DFT results

Q: What does RPBE-D3//r²SCAN+rVV10 give for acetic acid adsorbed on amorphous Si3N4 with 4.3 F and 4.3 NH per nm² (coverage 0.86 per nm², reacted: split into C2H3O2 (on Si) and H (on N), 1 O-H bond opened) (remark: not checked against measurements; one small patch, and a learned potential made the glass; the surface is metastable, as it has a lower form; other products may be lower)?
A: The reactive adsorption energy from the gas (negative if exothermic) is -0.81 eV.

Q: What does HSE06 give for a substitutional Pt impurity at the Al site (PtAl) in wurtzite AlN (spin state with total moment 2 μB for defect charge +1 and 3 μB for defect charge 0) (remark: from an extrapolated curve; such barriers missed their lab check, and real ones can be far lower)?
A: The classical capture barrier from the configuration-coordinate curves (hole capture at charge 0) is 0.37 eV.

Task: estimate the PBEsol ΔSCF on r²SCAN+rVV10 geometries result for a Cl atom (bonded to Si of the surface) of reacted HCl (split into Cl (on Si) and H (on Si)) on clean Si(111)(2×2), adatom–rest-atom model (adsorption density 0.65 nm⁻²) (remark: the real surface's full reconstruction is left out; other products may be lower).
Answer: core-level Cl 2p3/2 binding energy (from the vacuum level of the adsorbate-free surface, calibrated to one measured line) 203.75 eV

Q: What does r2SCAN give for an O atom (bonded to 2 In and 2 Zn; to 2 In and 1 Zn without the defect; 3.45 Å from the defect) at interstitial H (charge -1; as a hydroxyl; nearest metals Zn at 2.5 Å, Zn at 2.5 Å, Zn at 2.5 Å, Zn at 2.6 Å and Zn at 3.1 Å) in amorphous indium zinc oxide with an atomic In:Zn ratio of 1:5 (remark: such values missed their lab check; a learned potential made the glass; it may ionize in a larger cell; metals trap two of the electrons, and in HSE06 such forms are almost never as stable as charge +1)?
A: The quadrupole coupling C_Q of ¹⁷O is 3.04 MHz and the field-gradient asymmetry η is 0.72.

Q: What does RPBE//rev-vdW-DF2 give for Al(CH₃)₂Cl* → Al(CH₃)₂* + Cl* on Al-precovered Al/Ir-terminated IrAl(110) (3.9 Al/nm²) (1.02 nm² of surface per periodic cell) (remark: it may split as it lands)?
A: The activation barrier from the adsorbed reactant is 0.28 eV.

Q: What does RPBE//rev-vdW-DF2 give for the reaction cyclo[CCCCHCHCH]* → CCHCHCHCC* on Si/Ti-terminated C54-TiSi2(131) (axes a < b < c) (remark: not checked against measurements)?
A: The reaction energy (each species adsorbed separately) is 0.07 eV.

Task: estimate the B3LYP-D4/C-PCM with no outer waters result for [MoO₂(C₃H₂O₄)(C₃H₃O₄)(OH)]²⁻ dissolved in water (distorted octahedral, singlet, ligand bound by 3 carboxyl O, protonated at carboxyl O; ligand, in any protonation state: malonate).
Answer: O-H bond length of the most positive H 1.017 Å, zero-point energy 367.7 kJ/mol and coordination number of Mo 6

Q: What does RPBE ΔSCF on r²SCAN+rVV10 geometries give for a C atom (bonded to H and 2 C, and to 2 Ru of the surface; one of 2 alike) of intact adsorbed (2,4-dimethylpentadienyl)(ethylcyclopentadienyl)ruthenium on bare Ru(0001) slab (adsorption density 0.99 nm⁻²) (remark: not checked against measurements; partly dissociated, with a bond stretched by over 18%)?
A: The core-level C 1s binding-energy shift (relative to C bonded to H, 2 C and Ru in gaseous Ru(EtCp)(dmpd), a mean over 2 such atoms, after adding the adsorbate-free surface's work function) is -0.21 eV.